compound, system, method, remark, Gibbs free energy at 25 °C of the upper point relative to the lower point (points taken from the ωB97M-V barrier) [kJ/mol]
aqueous reaction of H3PO4 with the Ga-silicate model cluster [Ga(OH)3-OSi(OH)3]⁻ to break the Ga-O bond, "3 additional explicit water molecules, 1 M etchant, pathway in which the metal first binds the incoming group", B3LYP-D4/C-PCM, "this method missed its lab check; the metal has fewer neighbors than in many solids, so may react far more easily than its film; the metal may hold too few waters; ωB97M-V's barriers on metals are below measured ones; forms with a further bridge, which can be much lower, were left out", 37.2
aqueous-phase hydrolysis of the Zr-O linkage by H3O⁺ in the Zr(OH)3-OZr(OH)3 cluster representing ZrO2, hydrolysis in 1 M etchant with 6 extra explicit solvent waters, B3LYP-D4/C-PCM, "this method missed its lab check; the metal has fewer neighbors than in many solids, so may react far more easily than its film; the metal may hold too few waters; ωB97M-V's barriers on metals are below measured ones; forms with a further bridge, which can be much lower, were left out", 72.0
Si–Ge bond oxidation in SiH(GeH3)(OH)-GeH3 (SiGe cluster model) by aqueous H2SO5, "3 extra waters included explicitly, relative to the preassociated etchant at 1 M, multistep oxidation path", B3LYP-D4/C-PCM, this method missed its lab check; ωB97M-V's barriers for Ge and SiGe are far above those from measured etch rates, 68.3
Ge-O bond breaking by OH⁻(aq) in GeO2 modeled as a Ge(OH)3-OGe(OH)3 cluster, "microsolvated by 2 extra waters, 1 mol/L etchant, associative route", B3LYP-D4/C-PCM, this method missed its lab check, 23.5
the aqueous oxidation of the Si-H bond of SiH(SiH3)F-H (a cluster model of silicon) by H2O2, "3 further explicit waters, etchant at 1 mol/L, multistep oxidation", B3LYP-D4/C-PCM, this method missed its lab check, 96.6
Si-N bond breaking by aqueous N(CH3)4⁺/OH⁻ etchant in the Si nitride model cluster Si(NH2)F2-NHSiH3, "1 M pre-complexed etchant, +3 explicit H2O, associative route", B3LYP-D4/C-PCM, this method missed its lab check; ωB97M-V's Si-N barriers are far below those from measured etch rates, 58.2
HF-assisted oxidation by H2O2 in water of the Ge-Si bond in a GeH(OH)2-SiH3 cluster representing SiGe, "3 extra waters included explicitly, relative to the preassociated etchant at 1 M, multistep oxidation path", B3LYP-D4/C-PCM, "this method missed its lab check; B3LYP-D4 and ωB97M-V disagree, so the saddle may be misplaced; ωB97M-V's barriers for Ge and SiGe are far above those from measured etch rates", 41.8
H3PO4-induced splitting of SiF3-OSiF3 (SiO2 model cluster) at its Si–O bond under aqueous conditions, "microsolvated by 3 extra waters, 1 mol/L etchant, associative route", B3LYP-D4/C-PCM, this method missed its lab check, 39.5
Si-N bond breaking by aqueous NH4⁺/HF2⁻ etchant in the Si nitride model cluster Si(NHSiH3)2(NH2)-NH2, "1 M pre-complexed etchant, +3 explicit H2O, associative route", B3LYP-D4/C-PCM, this method missed its lab check; ωB97M-V's Si-N barriers are far below those from measured etch rates, 21.5
the aqueous cleavage of the Si-O bond of Si(OH)3-OSi(OSiH3)3 (a cluster model of SiO2) by acid hydrolysis with H3O⁺, "3 further explicit waters, etchant at 1 mol/L, associative path", B3LYP-D4/C-PCM, "this method missed its lab check; probably too high, as the hydronium must stay beside the bond", 92.7
aqueous Mo-O scission with F⁻ as the etching species (MoO2(OH)-OMoO2OH cluster for MoO3), "no explicit water beyond the model, etchant concentration 1 mol·L⁻¹, initial binding of the new group at the metal", B3LYP-D4/C-PCM, "this method missed its lab check; the vibrations don't confirm a saddle; the metal has fewer neighbors than in many solids, so may react far more easily than its film; the metal may hold too few waters; with so few waters the barrier may be far off; ωB97M-V's barriers on metals are below measured ones; forms with a further bridge, which can be much lower, were left out", 24.8
the aqueous cleavage of the Si-N bond of Si(NH2)F2-NHSiH3 (a cluster model of silicon nitride) by H2F3⁻, "3 further explicit waters, etchant at 1 mol/L, associative path", B3LYP-D4/C-PCM, "this method missed its lab check; another path, with a much lower barrier, may be taken instead; ωB97M-V's Si-N barriers are far below those from measured etch rates", 42.2
attack of H2F3⁻ in water that splits the Si–O bond of the anionic borosilicate glass model cluster [Si(OH)3–OB(OH)3]⁻, "microsolvated by 3 extra waters, 1 mol/L etchant, associative route", B3LYP-D4/C-PCM, this method missed its lab check; continuum solvation is poor at so high a charge, 63.5
the aqueous cleavage of the Zr-O bond of Zr(OH)3-OZr(OH)3 (a cluster model of ZrO2) by H3PO4, "6 further explicit waters, etchant at 1 mol/L, a path on which the metal first binds the new group", B3LYP-D4/C-PCM, "this method missed its lab check; the metal has fewer neighbors than in many solids, so may react far more easily than its film; the metal may hold too few waters; ωB97M-V's barriers on metals are below measured ones; forms with a further bridge, which can be much lower, were left out", 45.2
breaking of the Si–O bond by an aqueous HF2⁻ ion in a Si(OH)3-OSi(NH2)3 cluster representing silicon oxynitride, "microsolvated by 3 extra waters, 1 mol/L etchant, associative route", B3LYP-D4/C-PCM, this method missed its lab check, 58.9
Si–H oxidation reaction of SiH3-H with the ClO⁻ ion in aqueous solution, "explicit solvation by 3 extra waters, 1 molar etchant, oxidation in more than one elementary step", B3LYP-D4/C-PCM, "this method missed its lab check; only the oxidant's O transfer was searched, and its Cl transfer may be much faster", 83.2
"H3PO4 cleavage of the Si-O bond in Si(CH2CH2CF3)(OH)2-OSiH3, a cluster model of a low-k film or silane monolayer, in aqueous solution", "microsolvated by 3 extra waters, 1 mol/L etchant, associative route", B3LYP-D4/C-PCM, this method missed its lab check; a lower path may exist, 88.9
"aqueous cleavage of the Si-H bond of Si(OH)-H on an edge of a ten-atom cage cut from silicon and capped with H, as on a (100) face (a cluster model of silicon) by HF with H3O⁺", "1 M pre-complexed etchant, +3 explicit H2O, associative route", B3LYP-D4/C-PCM, this method missed its lab check, 92.6